First-principles data

compound; symmetry; method; conduction-band effective mass [m0]
Hg2Zn3S5; Imm2; r²SCAN+SOC; 0.13